Simulation summary

compound  symmetry  system  experimental value  method  computed band gap [eV]
tetragonal Pd2Co3Pt2Ni  I-4m2  lattice fixed to that of Fe2Co3Pt2Ni  -  HSE  0.00
monoclinic C6FI2N3O6  C2  +2% axial strain along [001] at fixed cross-section  -  rVV10  1.69
rhombohedral CuAlSe2  R3m  -  CuAlSe2 (chalcopyrite, I-42d): band gap 2.7 eV (direct)  TASK  0.36
orthorhombic HfTiO4  Cmmm  -  HfTiO4 (orthorhombic, Pbcn): optical gap 3.42 eV (film, annealed, indirect allowed transition, XPS Hf:Ti 0.38:0.62, optical absorption)  DD-PBE0  3.66